pyrite-type lead(IV) oxide; r²SCAN; phonon contribution to the Helmholtz free energy (T = 50 K) 54 meV per atom; phonon contribution to the Helmholtz free energy (T = 100 K) 52 meV per atom; phonon contribution to the Helmholtz free energy (T = 200 K) 38 meV per atom; phonon contribution to the Helmholtz free energy (T = 298 K) 17 meV per atom; phonon contribution to the Helmholtz free energy (T = 600 K) -88 meV per atom; phonon contribution to the Helmholtz free energy (T = 1000 K) -283 meV per atom